Calculated properties

PBE0-D3(BJ) run on gaseous GeHI3 finished: permanent dipole moment = 0.72 D, energy of the highest-lying occupied molecular orbital = -7.70 eV, calculated HOMO-LUMO energy gap = 4.87 eV, zero-point energy (ZPE) = 26.6 kJ/mol, absolute entropy at 298 K (standard state) = 382 J/(mol K), harmonic vibrational frequency of the most intense IR band = 660 cm⁻¹
harmonic transition-state theory on rev-vdW-DF2 run on CH3C(CH)OH(a) → CH3C(CH)O(a) + H(a) on NiSi(111)-Ni/Si (remark: this method missed its lab check on barriers) finished: log10 of the rate constant of the forward reaction in s⁻¹ at 200 °C = 8.0, log10 of the rate constant of the forward reaction in s⁻¹ at 300 °C = 8.8, log10 of the rate constant of the forward reaction in s⁻¹ at 400 °C = 9.4, log10(k_rev/s⁻¹) at 300 °C, per site at unit coverages = -3.1
PBEsol (partly with r²SCAN force constants) + T-matrix and Boltzmann transport run on ZnInGaO4 [R3m], Y on Ga's site, ordered model, neutral, averaged over directions (remark: the same calculation in r2SCAN missed its lab check; the real, disordered material conducts heat much less well) finished: lattice thermal conductivity at 300 K for a defect concentration of 1 × 10¹⁷ cm⁻³ = 23.2 W/mK, κ_lat(300 K) at a defect concentration of 1×10¹⁸ cm⁻³ = 23.2 W/mK, κL at 300 K with 1 × 10¹⁹ defects/cm³ = 22.9 W/mK, lattice thermal conductivity at 300 K for a defect concentration of 1 × 10²⁰ cm⁻³ = 21.1 W/mK, phonon thermal conductivity at 300 K and a defect density of 1 × 10²¹ cm⁻³ = 15.4 W/mK
PBEsol run on ML NbOI2 (NbOI2 structure), relaxed from a polar start (remark: not checked against measurements) finished: lattice constant along the metal-oxygen chain axis = 3.860 Å, lattice constant along the halogen-bridged axis = 7.466 Å, distance between the top and bottom atomic planes = 4.55 Å, metal dimerization (long minus short metal-metal distance across the halogen bridges) = 1.245 Å, in-plane P_2D = 45 pC/m, effective charge per metal atom averaged over the polar displacement = 10.4 e
HSE06 on r²SCAN geometries run on amorphous In-Ga-Zn-O (In:Ga:Zn = 1:1:4), Zn atom (bonded to 4 O at 1.95 to 2.09 Å), defect-free, quenched sample 4 (remark: such values missed their lab check; a learned potential made the glass) finished: C_Q(⁶⁷Zn) = -19.2 MHz
ωB97M-V//r²SCAN+rVV10 run on AlN(0001) with three NH2 and one NH3 per four surface Al atoms, reaction N-H* + MoO2(acac)2 → N-MoO(OH)(acac)2* (MoO2(acac)2 = bis(acetylacetonato)dioxomolybdenum), 1.00 nm² cell (remark: not checked against measurements; other bonds change too; the polar slab has an unscreened field) finished: reaction energy to the adsorbed products relative to the separated reactants (annealed surface) = -0.72 eV
PBEsol on r²SCAN+rVV10 geometries run on In-doped, O-deficient anatase TiO2 (4 In_Ti + 2 V_O in 8 f.u.), lowest arrangement found, stress-free, space group C2/m, the ideal anatase cell's axes a ≤ b (remark: not checked against measurements; the anatase cell is partly reconstructed) finished: average Born effective charge of Ti along the a axis = 4.27 e, average Born dynamical charge of Ti along b = 4.71 e, average dynamical effective charge of titanium in the c direction = 5.16 e, average Born effective charge of In along the a axis = 3.64 e, average Born dynamical charge of In along b = 3.70 e, average dynamical effective charge of indium in the c direction = 3.55 e
rev-vdW-DF2 run on Sn adatom on a freestanding SnO monolayer (remark: such values missed their lab check) finished: transition level ε(1+/2+) measured from the VBM = -0.24 eV, transition level ε(1+/2+) measured down from the CBM = 3.28 eV, Fermi-level position of the +2/+1 charge-state transition, with the vacuum level as zero = -5.82 eV, transition level ε(0/1+) measured from the VBM = 1.26 eV, transition level ε(0/1+) measured down from the CBM = 1.78 eV, Fermi-level position of the +1/0 charge-state transition, with the vacuum level as zero = -4.32 eV
HSE06 on r²SCAN+rVV10 geometries run on ilmenite-type BiScO3, stress-free (remark: not checked against measurements; the ilmenite-type cell's phonons weren't tested) finished: energy relative to perovskite = 141.6 meV per formula unit
harmonic transition-state theory on optB88-vdW//rev-vdW-DF2 run on fragmentation of surface-bound Mo(NH2)(CO)3 into surface-bound Mo(CO)3 and NH2 on the (001) face of beta-Mo2N terminated by molybdenum and nitrogen (remark: the same calculation in rev-vdW-DF2 missed its lab check on barriers) finished: log10 of the rate constant of the forward reaction in s⁻¹ at 200 °C = 5.4, log10 of the rate constant of the forward reaction in s⁻¹ at 300 °C = 6.8, log10 of the rate constant of the forward reaction in s⁻¹ at 400 °C = 7.7, log10(k_rev/s⁻¹) at 300 °C, per site at unit coverages = 9.9
PBEsol at r²SCAN's lattice run on bixbyite In2O3 [#206], complex formed by carbon substituting for oxygen and zinc substituting for indium, charge +3, C1 symmetry, local vibrational mode: the 2nd highest of 3 (remark: its lab check passed, but had no case like this) finished: harmonic wavenumber ν̃ = 1253 cm⁻¹
PBEsol run on bare Si(100), with buckled dimers (p(2×2)), band of the Si-Cl stretch of Cl bonded to Si (mixed with the motion of the slab's own bonds; one mode per cell) at the reacting site after the step HfCl4 → HfCl3* + Cl*, 1.2 nm² cell (remark: the product may have lower forms) finished: bond length averaged over the stretching bonds = 2.078 Å
HSE06 run on Si vacancy near the interface of HfO2/SiO2 on Si0.75Ge0.25(001) strained to Si, 1.7 Å into the Si0.75Ge0.25 from interface 1, the upper (001) face of Si0.75Ge0.25 against SiO2, at a site bonded to 1 Ge + 3 Si (remark: one site in one model; shallow levels aren't counted; a nearby site is lower; a lower state of another sort isn't counted; includes a wider rearrangement of the stack) finished: q(EF = E_VBM), Si0.75Ge0.25 = 0.00 e, most stable defect charge when the Fermi energy is at the bottom of the Si0.75Ge0.25 conduction band = -4 e
RPBE + transition-state theory with r²SCAN vibrations run on OsSi [#221], Si_Os-V_Os pair (remark: the same calculation in r2SCAN missed its lab check on diffusion in compounds; its lowest form is 2 × Os vacancy plus Si interstitial) finished: log10 of the defect diffusion coefficient in cm²/s at 300 °C = -25.9
PBEsol run on Σ67 (972)[-111] symmetric tilt grain boundary in bcc W (remark: not checked against measurements) finished: separation work = 5.06 J/m2
PW6B95-D3(BJ)//ωB97X-D3(BJ) run on gas-phase ligand exchange MoCp(CO)2(NO) + AlCl3 → MoCl(CO)2(NO) + AlCpCl2 (remark: not checked against measurements) finished: enthalpy of the singlet transition state for step 1 of 2 relative to the separated reactants at 298 K = 22.8 kJ/mol
PBE0-D3(BJ)//ωB97X-D3(BJ) run on the gas-phase ion-pair formation e⁻ + TeH(SiMe3) → Te(SiMe3)⁺ + H⁻ + e⁻ (remark: not checked against measurements) finished: thermochemical threshold Eth(0 K) = 9.98 eV
transition-state theory on ωB97M-V//PBE0-D3(BJ) run on gas-phase reaction Zn(NiPr2)2 → ZnH(NiPr2) + iPrN=CMe2 (remark: not checked against measurements) finished: log10 of the first-order rate coefficient at the high-pressure limit, in s⁻¹, at 200 °C = -5.8, log10 of the first-order rate coefficient at the high-pressure limit, in s⁻¹, at 300 °C = -2.4, log10 of the first-order rate coefficient at the high-pressure limit, in s⁻¹, at 400 °C = 0.0
r²SCAN+rVV10 run on free-standing brookite TiO2(001) slab with 6 cation layers, indexed on a 9.2 × 5.4 × 5.1 Å cell, with 2 × (O added as a peroxide) on each face per 50 Å² cell (remark: not checked against measurements) finished: layer-resolved ECoN, cation layer 1 from the higher-E_vac surface = 4.8, layer-resolved ECoN, cation layer 2 from the higher-E_vac surface = 5.7, layer-resolved ECoN, cation layer 3 from the higher-E_vac surface = 5.8, layer-resolved ECoN, cation layer 4 from the higher-E_vac surface = 5.8, layer-resolved ECoN, cation layer 5 from the higher-E_vac surface = 5.7, layer-resolved ECoN, cation layer 6 from the higher-E_vac surface = 5.4
ωB97X-D3(BJ) run on gaseous NF2⁻, singlet, anion of: nitrogen difluoride finished: harm. freq. (mode 1/3, ascending) = 433 cm⁻¹, harm. freq. (mode 2/3, ascending) = 689 cm⁻¹, harm. freq. (mode 3/3, ascending) = 891 cm⁻¹
r²SCAN+rVV10 run on one He atom on free-standing monolayer 1H-WSe2 with two Se vacancies, one in each face and as close as they can be, at the transition state for passing through (remark: bonds of the sheet break open) finished: deformation energy E_def of the sheet = 1.59 eV, total spin magnetic moment = 0.00 μ_B
HSE06-D3(BJ)//r²SCAN+rVV10 run on hydroxylated alpha-Al2O3 (0001) surface with 15.3 bridging OH groups per square nanometre, reaction O-H* + AlMe2(OiPr) → O-AlMe(OiPr)* + CH4 (first ligand exchange), 1.37 nm² cell (remark: not checked against measurements) finished: E_ads before reaction (negative = bound) = -2.33 eV, energy of reaction between isolated reactants and isolated products = -2.70 eV, reaction energy from separated reactants to separated products, best site found = -3.11 eV, product-complex energy relative to the separated reactants (products adsorbed, not yet desorbed) = -2.90 eV, desorption energy of the gaseous product = 0.20 eV
ωB97M-V//ωB97X-D3(BJ) run on dissociative electron attachment to gas-phase MoI producing Mo⁻ and I (remark: not checked against measurements; includes a large, rough spin-orbit shift) finished: thermochemical threshold Eth(0 K) = 1.96 eV
r²SCAN-D4//ωB97X-D3(BJ) run on Ir(acac)(CO)2 + SiH2Cl2 → Ir(SiH2Cl)(acac)Cl(CO)2 (gas-phase oxidative addition), acac: acetylacetonate (remark: the same calculation in ωB97M-V missed its lab check on transition metals' reaction enthalpies) finished: 298 K reaction enthalpy = -5.9 kJ/mol